DFT results

| crystal | symmetry | system | functional | result |
|---|---|---|---|---|
| YPd2ZnGa2 | P-3m1 | - | PET-OMat-S (machine-learned potential) | isotropic shear modulus μ (Hill approximation) 28.29 GPa; Young's modulus (Voigt–Reuss–Hill average) 77.24 GPa; elastic stiffness c11 169.0 GPa; elastic stiffness c12 84.93 GPa; elastic stiffness c13 65.62 GPa; elastic stiffness c33 114.2 GPa |
| CoPtCuAl5 | - | (110) film, about 8 Å thick | GGA-PBEsol | electronic density of states near the Fermi level (within about 0.2 eV) 0.451 states/eV per atom; maximum site-projected spin moment 0.000 μ_B |